Calculated properties

fcc Cu asymmetric Σ75 grain boundary (3 -4 0)/(2 -11 10) (52.2°) with interstitial H, stability rank 78 (of 151 sites, from the most stable down) by ML interatomic potential, 1.04 solute atoms per nm² of area / DFT (r2SCAN) / min. H-Cu interatomic distance, d_min 1.71 angstrom / QTAIM (Bader) atomic charge of the H solute -0.27 e / Voronoi cell volume of the H solute 7.4 Å3